Computed values

Formula, System, Functional, Remark, Result
(101) face of alpha-cristobalite SiO2 carrying 4.9 hydroxyls per square nanometre as single silanols, "Si atom (in a molecule with no bond to the surface; bonded to 3 O and C) of intact adsorbed Si(nPr)(OMe)3, coverage 0.61 per nm²", r²SCAN ΔSCF on r²SCAN+rVV10 geometries, not checked against measurements, core-level Si 2p3/2 binding-energy shift (relative to Si bonded to 3 O and C in gaseous Si(nPr)(OMe)3) 0.96 eV; initial-state part of the Si 2p3/2 shift (relative to Si bonded to 3 O and C in gaseous Si(nPr)(OMe)3) 1.62 eV; final-state (screening) part of the Si 2p3/2 shift (relative to Si bonded to 3 O and C in gaseous Si(nPr)(OMe)3) -0.66 eV
"hydroxylated monoclinic HfO2(-111), with 2.3 terminal OH, 2.3 bridging OH and 2.3 H2O per nm²", "Si atom (in C4H12NSi; bonded to 2 H and N, and to O of the surface) of the adsorbed product of the step O-H* + SiH2(NEt2)2 → O-SiH2(NEt2)* + HNEt2, coverage 0.76 per nm²", r²SCAN ΔSCF on r²SCAN+rVV10 geometries, not checked against measurements; the product may have lower forms, ΔE_B(Si 2p3/2) referenced to Si bonded to 2 H and 2 N in gas-phase SiH2(NEt2)2 -0.23 eV; initial-state part of the Si 2p3/2 shift (relative to Si bonded to 2 H and 2 N in gaseous SiH2(NEt2)2) 0.68 eV; final-state (screening) part of the Si 2p3/2 shift (relative to Si bonded to 2 H and 2 N in gaseous SiH2(NEt2)2) -0.91 eV
distorted cubic TaN(100) without adsorbates, "Si atom (bonded to H and 3 C) of intact adsorbed SiHMe3, coverage 0.65 per nm²", r²SCAN ΔSCF on r²SCAN+rVV10 geometries, "not checked against measurements; the thin slab distorts; the surface is metastable, as it has a lower form; the slab is probably too thin, so it may be 0.4 eV off; at best metastable, as a reacted form is lower; the hole is probably overscreened in this small cell", "core-level Si 2p3/2 binding-energy shift (relative to Si bonded to H and 3 C in gaseous SiHMe3, after adding the adsorbate-free surface's work function) -0.84 eV; final-state (screening) part of the Si 2p3/2 shift (relative to Si bonded to H and 3 C in gaseous SiHMe3, after adding the adsorbate-free surface's work function) -2.25 eV"
bare In0.5Ga0.5As(110), "Si atom (in ClH2Si; bonded to 2 H and Cl, and to As of the surface) of reacted SiH2Cl2 (split into ClH2Si (on As) and Cl (on Ga)), coverage 0.69 per nm²", r²SCAN ΔSCF on r²SCAN+rVV10 geometries, not checked against measurements; the alloy is an ordered stand-in; other products may be lower, ΔBE(Si 2p3/2) vs. Si bonded to 2 H and 2 Cl in SiH2Cl2(g) -2.53 eV; Si 2p3/2 initial-state CLS (vs. Si bonded to 2 H and 2 Cl in gas-phase SiH2Cl2) -0.12 eV; Si 2p3/2 final-state shift with respect to Si bonded to 2 H and 2 Cl in the free SiH2Cl2 molecule -2.41 eV